Computed values

With HSE06+D3(BJ), we obtain for a 2D sheet of YBr₃ (space group R3̄) (2-layer) a mean electron effective mass of 1.14 m_e.